Crystal  Space group  System  Theory  d_NN(Fe–Sb) at q = 0 [Å]  off-center distance of the Fe dopant, charge state 0 [Å]  d_NN(Fe–Sb) at q = -1 [Å]  off-center distance of the Fe dopant, charge state -1 [Å]
GaAlSb2  P-4m2  Fe on Ga's site, an ordered alloy  r²SCAN+rVV10  2.61  0.03  2.59  0.02